{"compound": "HfAlC2", "space_group": "P4/mmm", "system": "(110) surface plane, 9.0 Å film", "method": "optB88-vdW", "work function [eV]": 4.49}
{"compound": "weberite Ca2Sb2O7", "method": "DFT (LDA)", "calculated widest gap near the Fermi level [eV]": 1.829, "calculated gap between filled and empty levels [eV]": 1.829, "lab value": "band gap 3.6 eV (powder)"}